Calculated properties

InGaZnO4 (amorphous, low density, 5.53 g/cm³), In atom (bonded to 5 O; 2.45 Å from the defect) at an O vacancy holding two H (charge +2; as one H on metal and a hydroxyl; the missing O was bonded to 1 In, 1 Ga and 1 Zn; nearest metals Zn at 1.9 Å, In at 2.1 Å, Ga at 2.7 Å, Zn at 3.4 Å and Zn at 3.4 Å)
functional: HSE06 on r2SCAN geometries
remark: such values missed their lab check, which had only other elements; a learned potential made the glass
quadrupole coupling C_Q of ¹¹⁵In: 198 MHz